DFT results

Crystal; Space group; Case; experimental value; Theory; Remark; Result
Ra₂LaOsO₆; Fm3̄m; -; -; DFT-PBEsol; not the ground state; mean atomic volume 16 Å3/atom
RbAgZnSe₂; Cmme; -; -; HLE17; doubtful; direction-averaged hole mass mh (harmonic mean) 1.114 m₀
beryllium telluride; F4̄3m; +2.25% shear deformation between [110] and [001]; unstrained BeTe (zinc blende, F-43m): smallest direct gap = 4.1 eV (300 K, optical reflection); DD-RSH-CAM; -; computed minimum direct band gap 4.458 eV
Hf3TaO; Pm-3m; +1.5% uniaxial strain along [110]; -; PET-OMat-S (machine-learned potential); -; mean atomic volume 18 Å3/atom
barium orthogermanate; I4/mmm; [001] axis strained uniaxially by +2%; -; DFT (r2SCAN); -; "strain energy Es 2.274 meV atom⁻¹; axial stress under uniaxial loading (tensile positive) 2.356 GPa"
lanthanum monogermanide; Pnma; in the LaSi lattice; -; DFT-PBEsol; -; "mean distance to the closest neighbouring atom 2.844 angstrom; average distance from the Ge site to its 2 nearest neighbors 2.600 angstrom"
BaSrMgTe₃; Cmcm; -; -; hybrid DFT (HSE06); -; computed minimum direct band gap 2.493 eV
MgHgPb₂As₃P; P1; -; -; DFT (LDA); -; mean atomic volume 28 Å3/atom